Simulation summary

[PBEsol] B-doped wurtzite AlN with B on 20.8% of cation sites, stress-free, single Al38B10N48 special quasirandom structure, lowest-barrier path found without constraints for polarization reversal in 48 formula units (remark: not checked against measurements): energy barrier to polarisation reversal, ΔE_b = 86.1 meV per formula unit
[HSE06 on r2SCAN geometries] amorphous InGaZnO4 of low density (5.53 g/cm³), Ga atom (bonded to 4 O at 1.81 to 1.88 Å) (the lower in coupling of 2 such), defect-free, quenched sample 8 (remark: such values missed their lab check; a learned potential made the glass; the sign means little, as η is near 1): C_Q(⁷¹Ga) = -12.3 MHz
[HISS] Ge, Hg at a substitutional site, M_tot = 1 μ_B at q = -1, M_tot = 0 μ_B at q = -2 (remark: such barriers missed their lab check, and real ones can be far lower): classical electron-capture energy barrier from the crossing of the configuration-coordinate curves, initial charge -1 = 0.70 eV, E_b (Marcus), electron capture, q = -1 = 1.04 eV, Marcus barrier for hole capture in charge state -2 = 0.33 eV
[scalar-relativistic r2SCAN] isolated system of one neutral argon atom and one neutral hafnium atom, spin treatment: unrestricted, state: lowest found (remark: spin-contaminated, so the true ground state's may differ): difference between the numbers of majority- and minority-spin electrons at 1.1 Å = 0.00, difference between the numbers of majority- and minority-spin electrons at 1.2 Å = 0.00, difference between the numbers of majority- and minority-spin electrons at 1.3 Å = 0.00, difference between the numbers of majority- and minority-spin electrons at 1.4 Å = 0.00, difference between the numbers of majority- and minority-spin electrons at 1.5 Å = 0.00, difference between the numbers of majority- and minority-spin electrons at 2 Å = 2
[HISS] V_O defect in amorphous In-Ga-Zn oxide, In/Ga/Zn = 1/1/2, site mean, E_F set to the CBM, μ = ½E(O2) (remark: a learned potential made the glass; not checked against measurements): charged-state formation energy (q = +2) = 4.68 eV
[r2SCAN + Kubo-Greenwood on PBEsol geometries] tetragonal W2N (space group I4_1/amd), random substitution of nitrogen by oxygen, c = 6.2/100 per lattice site, or 19% relative to N sites only, static ions, directional average (remark: not checked against measurements): ρ_res = 36.8 μΩ·cm, specific residual resistivity of the defects ρ_0/c = 5.9 μΩ cm per % of sites
[r2SCAN+rVV10] Cu2O(100) with 5.6 bridging OH/nm² (model of native copper oxide), reaction aniline → NHPh* + H* (by N-H scission), simulation cell cross-section 1.43 nm²: length of the H-O bond created by the reaction, measured in the product = 0.96 Å, length of the N-Cu bond created by the reaction, measured in the product = 1.90 Å
[r2SCAN] Zn_Ti substitutional defect in amorphous Ti42C17N41, site-averaged (remark: not checked against measurements; a learned potential made the glass; some hops differ from the host atom's; sites were chosen for an easy hop of the host's atom): binding energy to a neighboring Ti vacancy (positive = attractive) = 0.32 eV
[r2SCAN+rVV10] isolated Ir atom on suspended defect-free single-layer 2H-MoS2, strained 6% biaxially in tension, adsorbed state, relaxed: QTAIM charge of Ir = -0.06 e, site-projected moment of Ir (Hirshfeld scheme) = 0.18 μ_B, total magnetisation = 1 μ_B, minimum Ir–Mo separation = 2.22 Å, minimum Ir–S separation = 2.27 Å
[ωB97M-V//ωB97X-D3(BJ)] gas-phase dissociation InMe2(OCH2CF3)⁻ → InMe(OCH2CF3)⁻ + CH3 (remark: not checked against measurements): D(0 K) = 1.39 eV
[rev-vdW-DF2 on r2SCAN+rVV10 geometries] non-crystalline SiC hydrogenated to 42 at.% H (cell formula Si40C44H60), one Ne atom, deepest energy well in a single cell, centered 2.33 Å from the closest atom of the undisturbed matrix, with a closest contact of 2.38 Å between Ne and H (remark: not checked against measurements; the glass is a bond-switching model): incorporation energy relative to the isolated gas species (negative if bound) = -0.02 eV
[scalar-relativistic LDA] isolated system of one neutral molybdenum atom and one neutral cadmium atom, lowest electronic state found, relative to the separated-atom limit (remark: not checked against measurements): pair potential V(r) at r = 0.8 Å = 569.9 eV, pair potential V(r) at r = 0.9 Å = 343.4 eV, pair potential V(r) at r = 1 Å = 214.7 eV, pair potential V(r) at r = 1.1 Å = 138.5 eV, pair potential V(r) at r = 1.2 Å = 91.26 eV, pair potential V(r) at r = 1.3 Å = 61.09 eV